formula & system & theory & remark & result \\
\hline
Na2Si2O5 in the amorphous state & one H2O molecule, at one cell's bottleneck, in a ring of 4 Na, 2 Si and 6 O atoms, centred 1.45 Å from the nearest atom of the undisturbed glass, closest contact H to O 1.53 Å & rev-vdW-DF2 on r2SCAN+rVV10 geometries & not checked against measurements; a learned potential made the glass; bonds of the glass change; for the intact gas, which may also react with the glass; a lower path may be missing & energy barrier for permeation from the gas phase to the highest saddle point on the most favourable path through the glass -0.28 eV; diffusion energy barrier ΔE_diff (top of the easiest pathway through the glass, with the lowest-energy site as zero) 0.74 eV \\
MgSiO3 in the amorphous state & one He atom & rev-vdW-DF2 on r2SCAN+rVV10 geometries & not checked against measurements; a learned potential made the glass & E(host + gas) − E(host) − E(free gas) at the most stable site (median of 5 cells) 0.04 eV \\
amorphous In-Ga-Zn oxide (In:Ga:Zn = 2:1:3) & In atom (bonded to 5 O; 3.60 Å from the defect) at an O vacancy holding one H (charge +1; as H on metal; the missing O was bonded to 1 Ga and 2 Zn; nearest metals Ga at 1.8 Å, Zn at 1.9 Å, Zn at 2.1 Å, Zn at 2.9 Å and Ga at 3.3 Å) & r²SCAN & not checked against measurements; a learned potential made the glass; without the cell's charged background, about 0.2 eV higher per unit of positive charge; with the core hole its sign may differ & initial-state In 1s binding energy relative to the average for indium in the defect-free film 0.13 eV; In 1s binding energy shift in the initial-state approximation, relative to the same atom without the defect 0.05 eV \\
bare TiN (100) substrate & O atom (in CO; bonded to C) of the adsorbed product of the step W(CO)6 → W(CO)5* + CO*, adsorbed at an areal density of 0.86/nm² & r2SCAN on r2SCAN+rVV10 geometries & the program warned about the relaxation's electronic state; the product may have lower forms & ground-state partial charge on O from Bader analysis -1.11 e; QTAIM charge of O in the presence of the core hole, including the hole's charge -0.73 e; Bader electron gain ΔN of the adsorbate in response to core ionization (overestimates the transferred charge) 1.05 \\
the reaction Sc(Me-amd)Cp2(g) + 2 SiHCl3(g) → ScSi(s) + SiCl4(g) + 5/2 CpH(g) + 1/4 C2H2(g) + HCN(g) + 5/4 H2(g) + 1/2 N2(g) + 2 HCl(g) & Me-amd: N,N'-dimethylacetamidinate & rev-vdW-DF2 & this method missed its lab check, putting depositions too far uphill & ΔE_elec of reaction 7.48 eV; reaction free energy ΔG(T = 200 °C, pi = 1 bar for each gas) 3.31 eV; reaction free energy ΔG(T = 300 °C, pi = 1 bar for each gas) 2.57 eV; reaction free energy ΔG(T = 400 °C, pi = 1 bar for each gas) 1.83 eV \\
charge-compensated Al/Sc co-doped polar orthorhombic Hf0.5Zr0.5O2 (Pca2_1) with Al on 3.12% and Sc on 3.12% of cation sites and vacancies on 1.56% of O sites & fully relaxed, one Hf15Zr15AlScO63 SQS, lowest unconstrained polarization switching pathway found for 32 f.u. & HSE06 on r2SCAN+rVV10 geometries & not checked against measurements & ΔEsw (switching barrier) 32.0 meV per formula unit \\
dissociation of adsorbed TaF5 into adsorbed TaF4 and F on the I-covered, Al-terminated Al3Ta(110) surface (2.9 I nm⁻²) & A = 1.4 nm² & harmonic transition-state theory on r2SCAN+rVV10//rev-vdW-DF2 & the same calculation in rev-vdW-DF2 missed its lab check on clean surfaces' barriers & log10 kb (s⁻¹ per site, unit coverages) at 300 °C 10.8; decadic logarithm of the reactive sticking coefficient at 300 °C in the absence of blocking by the layer 0.0 \\
adlayer of CH3O on Al/Cu-terminated η2-CuAl(001) (axes b < c < a) & A = 1.23 nm² & optB88-vdW//rev-vdW-DF2 & not checked against measurements; the surface itself rearranges; at best metastable in rev-vdW-DF2; may be far too high, as forms that rebuild the surface were set aside & average formation energy per adsorbate at a coverage of 8.1 nm⁻², relative to gas-phase CH4, H2O and H2 -0.38 eV \\